Computed values

| crystal | space group | system | theory | lowest optical phonon frequency at Γ (imaginary shown as negative) [cm⁻¹] |
|---|---|---|---|---|
| Ni3Li3Ga2 | Pmmm | - | DFT (r2SCAN) | 127.8 |
| BePb3S4 | R-3m | - | PET-OMAD-S (machine-learned potential) | -206.9 |
| hexagonal CuCo3 | P-6m2 | - | MACE-MPA-0 (machine-learned potential) | 86.39 |
| orthorhombic nickel trialuminide | Pmmm | - | DFT (r2SCAN) | 153.2 |
| tetragonal Pt2CoAl3 | P4/mmm | - | DFT (PBEsol) | 52.83 |
| orthorhombic TaNbCr2Co2 | Imm2 | - | PET-OMat-S (machine-learned potential) | 106.7 |
| trigonal Pd3Ta2S8 | P-3m1 | - | PET-OMat-S+D3(BJ) (machine-learned potential) | 67.94 |
| rhombohedral LiNbSe3 | R-3 | - | MACE-MPA-0 (machine-learned potential) | 29.56 |
| rhombohedral SrOsF6 | R-3 | - | SevenNet-l3i5 (machine-learned potential) | 53.76 |
| hexagonal cadmium cyanamide | P63/mmc | - | PET-OMat-S (machine-learned potential) | 44.88 |
| C7H13Cl2N | P212121 | at 2 GPa | r²SCAN+D3(BJ) | 28.63 |
| Pb2MnZnO2SeS | P3m1 | - | MACE-MPA-0 (machine-learned potential) | 10.30 |
| tetragonal Ti4RuAu | P4/mmm | - | MACE-MPA-0 (machine-learned potential) | 76.12 |
| rhombohedral Ba2AuS2Br | R-3m | - | SevenNet-0 (machine-learned potential) | 20.82 |
| monoclinic Lu3GeS2 | C2/c | - | MACE-MPA-0 (machine-learned potential) | 60.98 |
| rhombohedral Y3Sc3B2N8 | R3m | - | PET-OMat-S (machine-learned potential) | -533.1 |
| tetragonal Na2MgH4 | I4/mmm | - | PET-OMat-S (machine-learned potential) | 93.64 |
| monoclinic C14H4Se12 | P21 | - | PET-OMat-S+D3(BJ) (machine-learned potential) | 17.99 |
| rhombohedral Na4SrAs2 | R-3m | - | PET-MAD-S 1.6 (machine-learned potential) | 81.80 |
| monoclinic C34H28N4 | C2/m | pressurized to 6 GPa | MACE-MPA-0+D3(BJ) (machine-learned potential) | 20.50 |
| InY2Pd3 | P4/mmm | - | PET-OMat-S (machine-learned potential) | 61.00 |
| monoclinic strontium superoxide | C2/c | - | SevenNet-l3i5 (machine-learned potential) | 70.88 |
| orthorhombic Ba2ZnGa | Imm2 | - | PET-OMat-S (machine-learned potential) | 44.64 |
| cubic KTaN2 | Fd-3m | - | PET-MAD-S 1.6+D3(BJ) (machine-learned potential) | -178.8 |